Simulation summary

r²SCAN+D3(BJ)-ATM predicts that a sheet of SbSeCl in C2/m, #12 (1 ML) has an ionization energy of 6.27 eV. r2SCAN meta-GGA predicts that HfPtGe (hafnium platinum germanide) in P-62m, #189 has a DOS near EF (about ±0.4 eV) of 0.355 states/eV per atom. PET-MAD-S 1.6 (machine-learned potential) gives TaNb5Cd4 in Cmmm an E_f of 0.11 eV per atom. HSE06 hybrid DFT predicts that a Be-on-Sn substitution in rutile tin dioxide in P4₂/mnm, #136 (substituted fraction x = 1/16) has an energy of substitution of 4.08 eV. DFT (PBEsol) predicts that the (100) surface of CaLa2Pt2 in P4/mbm (11.9 Å film) has a WF of 2.84 eV. rev-vdW-DF2 predicts that the (11-20) facet of SrTiO₃ (strontium titanate) in R-3, #148 (8.0 Å thick) (remark: doubtful: it includes the strain energy of another functional's geometry) has a surface formation energy of 0.74 J/m². r²SCAN+D3(BJ)-ATM predicts that Ru₄SeCl₉Br₂ in Cm, #8 (close dopant pair) has a DOS near EF (about ±0.4 eV) of 0.578 states/eV per atom. DFT (PBEsol) gives the (010) facet of ordered InP₀.₅Sb₀.₅ in Cm, #8 (6.6 Å thick) a calculated direct gap Eg,dir of 0.612 eV. DFT-LDA predicts that a (100) film of SnAs (about 8 Å thick) has a DOS near EF (about ±0.2 eV) of 0.595 states/eV per atom. DFT (PBEsol) predicts that BeLa₃AlS₇ (beryllium lanthanum aluminum sulfide) in P6₃, #173 has a calculated max. energy gap near EF of 1.976 eV and a calculated highest occupied to lowest unoccupied eigenvalue gap of 1.976 eV. PET-OMat-S (machine-learned potential) gives Fe₇Si (iron silicide) in I4/mmm, #139 a minimum optical phonon frequency ω_min at the Γ point (imaginary modes negative) of 168.6 cm⁻¹. PET-OMat-S (machine-learned potential) predicts that a S-on-Te substitution in V₂Te (vanadium telluride) in P4/nmm, #129 (substituted fraction x = 1/8) (remark: doubtful: it includes the strain energy of another functional's geometry) has an energy of substitution of -1.52 eV.